First-principles data

Pd2Ru2GeSi3 in #6; DFT-PBEsol; ρ 8.359 g/cm3; average distance from each atom to its closest neighbor 2.426 Å; a-axis lattice constant 5.670 Å; lattice parameter b 3.106 Å; c 6.450 Å; lattice angle β of the conventional cell 90.50 degrees
V2Cd2O7 in #227; DFT-PBEsol; ρ 5.962 g/cm3; average distance from each atom to its closest neighbor 1.938 Å; a-axis lattice constant 9.924 Å; average distance from the V site to its 6 nearest neighbors 1.859 Å
Zr6C5 in #12; DFT (r2SCAN); ρ 6.388 g/cm3; a-axis lattice constant 5.789 Å; c 5.788 Å; lattice angle β of the conventional cell 109.6 degrees; average distance from the Zr site to its 5 nearest neighbors 2.344 Å
elpasolite LuLiCs2Cl6; DFT-PBE; ρ 3.738 g/cm3; average distance from each atom to its closest neighbor 2.837 Å; a-axis lattice constant 10.55 Å; average distance from the Lu site to its 6 nearest neighbors 2.607 Å; vs experimental value: a = 10.409 Å (elpasolite)
CuCr4VS8 in F-43m, -1.5% biaxial strain in the (001) plane; DFT-PBE (remark: not the ground state); ρ 3.949 g/cm3; average distance from each atom to its closest neighbor 2.312 Å; smallest first-neighbour distance of chromium 2.359 Å; maximum distance from Cr to its first-shell neighbors 2.446 Å; ε_⊥ (normal to the (001) plane) 1.513 %
MgAl in Fd-3m; DFT-PBEsol; ρ 2.236 g/cm3; average distance from each atom to its closest neighbor 2.914 Å; a-axis lattice constant 6.730 Å; average distance from the Mg site to its 8 nearest neighbors 2.914 Å
quartz-type BPO4; DFT-PBEsol; ρ 3.022 g/cm3; average distance from each atom to its closest neighbor 1.476 Å; a-axis lattice constant 4.493 Å; c 9.972 Å; average distance from the B site to its 4 nearest neighbors 1.465 Å; vs experimental value: density = 3.05 g/cm³ (high-pressure trigonal, quartz form, experimental density), a = 4.47, c = 9.93 Å (low-quartz, prepared under high pressure)
Nb2Pb2O7 in #227, -0.8% (001) biaxial strain; DFT-PBE; ρ 7.567 g/cm3; average distance from each atom to its closest neighbor 2.097 Å; smallest first-neighbour distance of niobium 2.003 Å; maximum distance from Nb to its first-shell neighbors 2.015 Å; ε_⊥ (normal to the (001) plane) 0.707 %
ordered CdS0.25Se0.75 in #25; rev-vdW-DF2; ρ 6.115 g/cm3; average distance from each atom to its closest neighbor 2.740 Å; a-axis lattice constant 3.875 Å; lattice parameter b 3.928 Å; c 12.82 Å; average distance from the Cd site to its 5 nearest neighbors 2.781 Å
Pd2CuSb in P-6m2; DFT-PBEsol; ρ 9.309 g/cm3; average distance from each atom to its closest neighbor 2.616 Å; a-axis lattice constant 3.895 Å; c 5.407 Å; average distance from the Sb site to its 6 nearest neighbors 2.640 Å
Ge2SnSe2Te in Imm2; DFT-PBEsol; ρ 6.119 g/cm3; average distance from each atom to its closest neighbor 2.770 Å; a-axis lattice constant 4.083 Å; lattice parameter b 5.823 Å; c 12.54 Å; average distance from the Ge site to its 6 nearest neighbors 2.892 Å
L12 FePd3, +1.2% (001) biaxial strain; DFT-PBEsol; ρ 11.03 g/cm3; average distance from each atom to its closest neighbor 2.701 Å; smallest first-neighbour distance of palladium 2.701 Å; maximum distance from Pd to its first-shell neighbors 2.737 Å; ε_⊥ (normal to the (001) plane) -1.528 %
CaC2-type LuC2; DFT-PBEsol; ρ 8.949 g/cm3; average distance from each atom to its closest neighbor 1.652 Å; a-axis lattice constant 3.510 Å; c 5.993 Å; average distance from the Lu site to its 10 nearest neighbors 2.522 Å; vs experimental value: density = 8.73 g/cm³, a = 3.563, c = 5.964 Å (CaC2 type, 297 K, neutron diffraction)
Mg4As2Te in #123; DFT-PBEsol; ρ 3.605 g/cm3; average distance from each atom to its closest neighbor 2.773 Å; a-axis lattice constant 5.582 Å; c 5.539 Å; average distance from the Te site to its 6 nearest neighbors 2.784 Å
AgBr in F-43m, +0.5% biaxial strain in the (001) plane; DFT-PBE; ρ 4.960 g/cm3; average distance from each atom to its closest neighbor 2.733 Å; smallest first-neighbour distance of bromine 2.733 Å; maximum distance from Br to its first-shell neighbors 2.733 Å; ε_⊥ (normal to the (001) plane) -0.853 %; vs experimental value: unstrained AgBr (cubic, Fm-3m): density = 6473 kg/m³ (293 K)
TaWO4 in #119, optimized under 12 GPa with F222 as input; DFT-PBEsol; ρ 11.19 g/cm3; average distance from each atom to its closest neighbor 1.970 Å; minimum W–neighbor distance d_min 1.970 Å